DFT results

PrBi2AuO4 in P4/mmm, no. 123 by DFT (r2SCAN) (remark: 4f moments left out) => net magnetic moment μ 0.00 μB per atom
CaH in P4/nmm, no. 129 by r2SCAN+rVV10 => net magnetic moment μ 0.00 μB per atom
IrF4 in Fdd2, no. 43 by optB86b-vdW => net magnetic moment μ 0.20 μB per atom
SrAl2Ge2 in P-3m1 by DFT (r2SCAN) => net magnetic moment μ 0.00 μB per atom
ZrNb3Sn2C2 in P3m1, no. 156 by DFT-PBEsol => net magnetic moment μ 0.00 μB per atom
ScAlCO in P63mc, no. 186 by DFT (r2SCAN) => net magnetic moment μ 0.00 μB per atom
TlSnF3 in R3c by rev-vdW-DF2 => net magnetic moment μ 0.00 μB per atom
PdPS in P21/c by DFT (r2SCAN) => net magnetic moment μ 0.00 μB per atom
Li2Rh in P6/mmm, no. 191 by DFT-PBE => net magnetic moment μ 0.00 μB per atom
AuSb in Fm-3m, no. 225 by DFT (r2SCAN) => net magnetic moment μ 0.00 μB per atom
YScS3 in Pnma, no. 62 by hybrid DFT (HSE06) => net magnetic moment μ 0.00 μB per atom
TiSi in P213, no. 198 by DFT-PBE => net magnetic moment μ 0.00 μB per atom